Computed values

Compound	Symmetry	System	Theory	Remark	Result
ZrCu	Cm	-2.4% (100) biaxial strain	MACE-MPA-0 (machine-learned potential)	-	energy relative to the unstrained cell 4.693 meV/atom; mean in-plane stress, positive in tension -1.891 GPa
ordered Ge$_{1.5}$Si$_{1.5}$N$_4$	R-3m	-1.2% [0001] uniaxial strain	PET-OMAD-S (machine-learned potential)	-	volume 9.0 Å³/atom
ordered Sn$_{1.5}$Si$_{0.5}$C	P3m1	-	LDA	-	volume 17.9 Å³/atom
tin	P6$_3$/mmc	-	LAK	doubtful	density of states within about 0.2 eV of the Fermi level 0.025 states/eV per atom
CsCl-type RuSi	Pm-3m	-	LDA	without LO-TO splitting	top optical phonon 238 cm-1
Si$_2$C$_3$	R3m	-	LDA	doubtful: it includes the strain energy of another functional's geometry	energy of formation 0.48 eV/atom
elpasolite Cs2NaBiF6	Fm-3m	-	PBE	-	calculated band gap 5.04 eV
ordered Cd$_{0.5}$Zn$_{0.5}$	P-6m2	-	PET-OMAD-S (machine-learned potential)	doubtful: it relaxed to a cell whose proportions differ from the given one's by over 8%	volume 17.7 Å³/atom